monoclinic Mn1 Sn2 Te4(100) surface in C2/m, 6.8 Å film; HSE12; net magnetization 0.52 μB/atom
tetragonal O4 Sn1 V1 in I4$_{1}$md; GAM; net magnetization 0.17 μB/atom
monoclinic Cu2 F6 La1(110) surface in C2/m, 3.7 Å film; r2SCAN+D4; net magnetization 0.11 μB/atom
trigonal Co1 Cu4 Pt1(10-10) surface in P-3m1, 9.0 Å film; DFT (LDA); net magnetization 0.26 μB/atom